First-principles data

| Crystal | Theory | Remark | Result |
|---|---|---|---|
| Si0.7Tb0.3O1.59N0.18 in contact with GaN | r2SCAN with hybrid band edges | a learned potential made the glass; this method failed a lab check: barrier for electrons; 4f levels left out | conduction band offset E_c(insulator) − E_c(semiconductor) 2.90 eV |
| IrO2(100) (P4_2/mnm)/Ag2O3(010) (Fdd2) Schottky contact | r2SCAN+rVV10 with HSE06 band edges | this method failed a lab check: a barrier's change between two metals on one substrate | Φ_Bn 0.219 eV; Φ_Bp 1.48 eV |